Q: What does r2SCAN+D3(BJ) give for K<sub>2</sub>TlPO<sub>4</sub> (Imm2, no. 44) (remark: doubtful: it includes the strain energy of another functional's geometry)?
A: The ΔE<sub>f</sub> is -2.21 eV per atom.

Q: What does r²SCAN give for Sr<sub>4</sub>In<sub>6</sub>O<sub>12</sub>S (I-43m, no. 217)?
A: The ΔE<sub>f</sub> is -2.06 eV per atom.

Task: estimate the r²SCAN result for Ru<sub>4</sub>IrRhSi<sub>2</sub> (P-4m2, no. 115).
Answer: ΔE<sub>f</sub> -0.02 eV per atom

Task: estimate the MS0 result for Mn<sub>6</sub>InGa<sub>3</sub>Al<sub>2</sub> (Cm, no. 8) (remark: doubtful: it includes the strain energy of another functional's geometry).
Answer: ΔE<sub>f</sub> -0.19 eV per atom

Q: What does LDA give for Sn<sub>2</sub>VMo<sub>2</sub>S<sub>10</sub> (P-3m1, no. 164) (remark: doubtful: it includes the strain energy of another functional's geometry)?
A: The ΔE<sub>f</sub> is -0.61 eV per atom.

Task: estimate the GGA-PBEsol result for LaPt<sub>2</sub>Zn<sub>2</sub> (I4/mmm, no. 139).
Answer: ΔE<sub>f</sub> -0.77 eV per atom

Q: What does r²SCAN give for PbBe3S3Se (Pmm2)?
A: The ΔE<sub>f</sub> is -0.83 eV per atom.

Q: What does r²SCAN give for cadmium hafnate (R-3, no. 148)?
A: The ΔE<sub>f</sub> is -2.84 eV per atom.

Task: estimate the GGA-PBEsol result for Ta<sub>2</sub>NbSe<sub>4</sub> (Pm, no. 6).
Answer: ΔE<sub>f</sub> -0.84 eV per atom

Q: What does r²SCAN give for Pb<sub>2</sub>CdSnS<sub>4</sub> (R3m, no. 160)?
A: The ΔE<sub>f</sub> is -0.60 eV per atom.

Task: estimate the GGA-PBEsol result for Ti<sub>3</sub>Ru<sub>2</sub>In<sub>3</sub> (P-62m, no. 189).
Answer: ΔE<sub>f</sub> -0.34 eV per atom

Q: What does r2SCAN+rVV10 give for Hf<sub>2</sub>S<sub>2</sub>SeTe (Cm, no. 8) (Cm order with 50% unlike pairs)?
A: The ΔE<sub>f</sub> is -1.36 eV per atom.

Q: What does PET-MAD-S 1.6+D3(BJ) (machine-learned potential) give for KNaBeGeBr<sub>6</sub> (R3, no. 146)?
A: The ΔE<sub>f</sub> is -1.42 eV per atom.

Q: What does BLYP give for W<sub>2</sub>Ta<sub>2</sub>C<sub>3</sub> (C2/m, no. 12) (remark: doubtful: it includes the strain energy of another functional's geometry)?
A: The ΔE<sub>f</sub> is -0.30 eV per atom.

Task: estimate the MACE-MPA-0 (machine-learned potential) result for Sm3S4 (I-43d).
Answer: ΔE<sub>f</sub> -2.03 eV per atom

Task: estimate the rVV10 result for C<sub>7</sub>H<sub>4</sub>I<sub>2</sub>Se (P2<sub>1</sub>/m, no. 11).
Answer: ΔE<sub>f</sub> 0.12 eV per atom

Q: What does GGA-PBEsol give for Hf7NbC2N2 (Pmm2)?
A: The ΔE<sub>f</sub> is -1.02 eV per atom.

Q: What does BEEF-vdW give for Hf<sub>3</sub>NiC (Cmcm, no. 63)?
A: The ΔE<sub>f</sub> is -0.63 eV per atom.

Q: What does PET-MAD-S 1.6 (machine-learned potential) give for ScPd6Sn2 (P-62m)?
A: The ΔE<sub>f</sub> is -0.59 eV per atom.

Task: estimate the PET-MAD-S 1.6 (machine-learned potential) result for MgAu2GeSe4 (I-42m).
Answer: ΔE<sub>f</sub> -0.38 eV per atom

Q: What does BLYP give for Pd<sub>8</sub>Al (I4/mmm, no. 139) (remark: doubtful: it includes the strain energy of another functional's geometry)?
A: The ΔE<sub>f</sub> is -0.23 eV per atom.

Task: estimate the RPA@r2SCAN result for CsNaLaRuO6 (F-43m).
Answer: ΔE<sub>f</sub> -1.68 eV per atom

Q: What does RPA@r2SCAN give for IrPt3 (P4/nmm) (remark: doubtful: it includes the strain energy of another functional's geometry)?
A: The ΔE<sub>f</sub> is 0.02 eV per atom.

Task: estimate the r2SCAN+D4 result for Ag2HgSiSTe3 (Cm) (remark: doubtful: it includes the strain energy of another functional's geometry).
Answer: ΔE<sub>f</sub> -0.19 eV per atom